DFT-r2SCAN run on Co5Pt6Cu (Cmmm) finished: DOS near EF (about ±0.4 eV) = 0.762 states/eV per atom, near-EF spin polarization = -58.58 %, largest single-site spin moment (m_max) = 2.229 Bohr magnetons
DFT-r2SCAN run on La2Zn3Al6 (P-62m), (10-10) surface, 6.7 Å film finished: specific surface energy = 1.27 J m⁻²